Simulation summary

We ran r2SCAN+rVV10 on perovskite BaTiO₃ with 4 Ba replaced by Y and 4 Ti by Al in a supercell of 8 formula units (stress-free P1 structure, one SQS configuration) (remark: not checked against measurements) and found that its mean barium–ligand distance is 2.748 Å, its shortest Ba bond length is 2.572 Å, its effective coordination number (ECN) of barium is 10.9, its maximum displacement of barium atoms from their ideal sites is 0.07 Å, its mean yttrium–ligand distance is 2.439 Å and its shortest Y bond length is 2.303 Å. We ran r2SCAN+rVV10 on the Ruddlesden–Popper (RP) compound Ba₅Hf₄O₁₃ (SG I4/mmm, σij = 0) (remark: not checked against measurements) and found that its mean barium–ligand distance is 2.909 Å, its shortest Ba bond length is 2.639 Å, its effective coordination number (ECN) of barium is 10.7, its maximum displacement of barium atoms from their ideal sites is 0.06 Å, its mean hafnium–ligand distance is 2.083 Å and its shortest Hf bond length is 2.075 Å.